First-principles data

1. Mg2Sc3Ni3 (P63/mcm), neutral Mg vacancy, 32-atom cell: HSE06 density of states within about 0.4 eV of the Fermi level 0.593 states/eV per atom
2. trigonal HfCu8In3 (#156): HSE06 density of states within about 0.4 eV of the Fermi level 0.254 states/eV per atom
3. trigonal NbVC (#156), neutral Nb vacancy (Vac_Nb) (site 1 of 3), 36-atom cell: r²SCAN-L density of states within about 0.4 eV of the Fermi level 0.627 states/eV per atom
4. monoclinic Ca3Ga2Ge4 (#12), substitutional As on the Ge site (As_Ge) (next to 1 Ga and 2 Ge), 1 in 12: rev-vdW-DF2 density of states within about 0.4 eV of the Fermi level 0.266 states/eV per atom
5. hexagonal HfZrSbAs (#186), substitutional Ti on the Zr site (Ti_Zr), 1 in 8: mBEEF density of states within about 0.4 eV of the Fermi level 0.320 states/eV per atom
6. infinite-layer CaCuO2, substitutional Cd on the Cu site (Cd_Cu), 12.5% Cd: HSE06 density of states within about 0.4 eV of the Fermi level 0.120 states/eV per atom
7. tetragonal MnPdNiAu (#119), substitutional Ag on the Ni site (Ag_Ni), 1 in 8: AM05 density of states within about 0.4 eV of the Fermi level 0.867 states/eV per atom, spin polarisation near the Fermi level 0.03 %, largest spin moment on one atom 3.700 μB
8. hexagonal Hf2PdAl3 (#194), substitutional Si on the Al site (Si_Al), 1 in 18: HSE06 density of states within about 0.4 eV of the Fermi level 0.585 states/eV per atom
9. MgZnBi, substitutional Pb on the Bi site (Pb_Bi) in a sheet, 1 in 8: PBEsol density of states within about 0.4 eV of the Fermi level 0.244 states/eV per atom
10. tetragonal Pd9AgZn2 (#123), neutral Zn vacancy (V_Zn), 48-atom cell: vdW-DF2 density of states within about 0.4 eV of the Fermi level 0.881 states/eV per atom
11. MgPd2Cu (P4/mmm), neutral Pd-on-Mg antisite, 32-atom cell: r2SCAN density of states within about 0.4 eV of the Fermi level 0.269 states/eV per atom
12. tetragonal YNbSi (#129): HSE06 density of states within about 0.4 eV of the Fermi level 0.665 states/eV per atom
13. tetragonal YSc2Al (#99): HSE06 density of states within about 0.4 eV of the Fermi level 0.931 states/eV per atom
14. tetragonal Mg12AuIn3 (#123), substitutional Cd on the In site (Cd_In) (site 1 of 2), 1 in 6: r2SCAN (remark: doubtful) density of states within about 0.4 eV of the Fermi level 0.405 states/eV per atom
15. tetragonal Ti2MoCu (#123), substitutional Mg on the Ti site (Mg_Ti), 1 in 16: r²SCAN+rVV10 density of states within about 0.4 eV of the Fermi level 0.903 states/eV per atom
16. hexagonal MnCuGa (#189), substitutional Al on the Ga site (Al_Ga), 1 in 9: PBEsol density of states within about 0.4 eV of the Fermi level 0.570 states/eV per atom, spin polarisation near the Fermi level -39.15 %, net spin moment of the cell 27.11 μB, largest spin moment on one atom 3.031 μB